Simulation summary

## SrMg2N2 [P-3m1]
the study of doping limits (r2SCAN, against HSE06's band edges) results
n-type doping limit below the conduction-band bottom: 0.22 eV
p-type doping limit above the valence-band top: 0.43 eV
lower doping limit: 0.22 eV

## Hg2CdSe3 [Cc, No. 9]
the study of doping limits (r2SCAN+rVV10, against HSE06's band edges) results
n-type doping limit below the conduction-band bottom: -0.85 eV
p-type doping limit above the valence-band top: -0.04 eV

## AgIn3P2Te2 [P-4m2]
the study of doping limits (r2SCAN+rVV10, against HSE06's band edges) results
n-type doping limit below the conduction-band bottom: 0.15 eV

## ordered CuAlTe0.5S1.5 [C2, No. 5]
the study of doping limits (r2SCAN, against HSE06's band edges) results
n-type doping limit below the conduction-band bottom: 1.03 eV
p-type doping limit above the valence-band top: 0.19 eV